Calculated properties

Crystal; Symmetry; System; Functional; Remark; Result; observed
O6 Si2 Sn1 Zn1; R3; on the lattice of SnZnGe2O6; HSE06; -; calculated bandgap energy 4.11 eV; -
CsHgInCl6; P312; -; GW (G0W0@HSE06); -; calculated Eg^dir 5.625 eV; -
Co1 Pd2 Sn1; F-43m; -; SCAN; -; net magnetic moment μ 0.49 Bohr magnetons per atom; -
Al1 Cu1 Ga1 Pt1; F-43m; -; PBEsol; without LO-TO splitting; highest phonon wavenumber at q = 0 (without LO–TO splitting) 260 cm-1; -
CoIrNi2Cu2; C2/m; -; MACE-MPA-0 (machine-learned potential); without LO-TO splitting; highest phonon wavenumber at q = 0 (without LO–TO splitting) 249 cm-1; -
Fe1 In1 Rh1 Zr1; F-43m; -; MACE-MPA-0 (machine-learned potential); -; "polycrystalline longitudinal elastic wave velocity vl 4.819 km s⁻¹; transverse elastic wave velocity in the polycrystal 2.468 km s⁻¹; ΘD (elastic) 321.6 K"; -
As1 La1 O3; R3m; -; PBEsol0+SOC; -; volume per atom 19.7 Å3/atom; -
TiMo4Ge3; I4/mmm; on the lattice of TiRu4Ge3; optB88-vdW; -; N(E) within ~0.2 eV of EF 0.913 states/eV per atom; -
Co1 Pd3; P4/nmm; -; PBEsol; -; "theoretical density 11.55 g/cm3; mean NN distance 2.593 angstrom; unit-cell parameter a 2.680 angstrom; lattice parameter c 15.14 angstrom; mean Pd-site bond distance (CN = 12) 2.720 angstrom"; -
Bi1 Cd2 Rb2 Sb1; P4mm; on the lattice of Rb2Cd2AsBi; LAK; -; N(E) within ~0.2 eV of EF 0.056 states/eV per atom; -
Ag1 F5 Hg1; Immm; -; PBEsol; -; N(E) within ~0.2 eV of EF 0.383 states/eV per atom; -
Cd1 Se1; R-3m; -; HSE06+D3; -; "theoretical density 5.700 g/cm3; mean NN distance 2.633 angstrom; unit-cell parameter a 4.422 angstrom; lattice parameter c 19.75 angstrom; mean Se-site bond distance (CN = 4) 2.690 angstrom"; Cd1 Se1 (cadmoselite, P63mc): density 5.6738 g/cm³ (X-ray density)
BeCd2HgS4; I-42m; -; HSE06; -; "calculated Eg^dir 2.248 eV; median optical transition energy 6.981 eV"; -
As1 C2 Ga1 V4; P-6m2; -; PET-OMat-S (machine-learned potential); -; bulk modulus K 173 GPa; -
Sc3In2N5; Immm; -; r2SCAN; -; volume per atom 11.9 Å3/atom; -
Ag1 Au5 P1; P4/mmm; -; PET-OMat-S (machine-learned potential); -; volume per atom 18.2 Å3/atom; -